LAK on r2SCAN geometries gives an O atom (bonded to 2 Ga and 1 Zn at 1.85 to 1.94 Å) in a-InGaZnO₄ (cooling rate 270 K/ps) (defect-free, quenched sample 6) (remark: such values missed their lab check; a learned potential made the glass) a ¹⁷O quadrupolar coupling constant C_Q of 4.86 MHz.